Simulation summary

At the r2SCAN with HSE06 band edges level, a magnesium vacancy defect in SrMg3SiN4 (space group I4_1/a, No. 88) (16f position, fractional coordinates 0.02, 0.41, 0.56, synthesis conditions most favouring the defect) shows a formation energy with Fermi level in mid gap of 2.58 eV. According to r2SCAN+rVV10 with HSE06 band edges, gallium-site magnesium in InGaS3 (space group Cmc2_1, No. 36) (remark: further charges may be stable) has a unpaired electrons (charge +3) of 0.00, a unpaired electrons (charge +1) of 0.00, a unpaired electrons (charge 0) of 1 and a unpaired electrons (charge -1) of 0.00. According to r2SCAN with HSE06 band edges, indium-site zirconium in In(SeO3)(OH) (space group P-1, No. 2) (Wyckoff position 2i (0.31, 0.69, 0.49), at the chemical potential limit that most favours the defect) has a formation energy with Fermi level at valence band top (charge +1) of -1.89 eV, a formation energy with Fermi level at valence band top (charge 0) of 2.27 eV and a formation energy with Fermi level at valence band top (charge -1) of 6.17 eV. At the r2SCAN level, the (01-12) surface plane of K2SrNb6Cl18 (space group R-3, No. 148) (terminated by K over 2 Cl) shows an empty surface states below conduction bottom of 0.11 eV and a tensile surface stress averaged over directions of 0.0 N/m.